[r2SCAN] ferroelectric orthorhombic hafnium oxide, N substitutional on O, most stable configuration of each charge state (remark: not checked against measurements): lowest diagonal component of the elastic dipole tensor in its principal axes, for charge state -1 and a Fermi level at the valence band edge (positive if it swells the crystal) = 0.8 eV, middle eigenvalue of the elastic dipole tensor, charge state -1, EF at the valence band maximum (positive for lattice expansion) = 5.4 eV, largest principal value of the elastic dipole tensor in charge state -1 with the Fermi level at the VBM (positive for lattice expansion) = 5.7 eV
[DD-r²SCAN] tetragonal germanium dioxide, Zn substitutional on Ge, most stable configuration of each charge state (remark: the supercell may bias an open shell's anisotropy; not checked against measurements): lowest diagonal component of the elastic dipole tensor in its principal axes, for charge state -1 and a Fermi level at the valence band edge (positive if it swells the crystal) = 5.5 eV, middle eigenvalue of the elastic dipole tensor, charge state -1, EF at the valence band maximum (positive for lattice expansion) = 6.5 eV, largest principal value of the elastic dipole tensor in charge state -1 with the Fermi level at the VBM (positive for lattice expansion) = 13.7 eV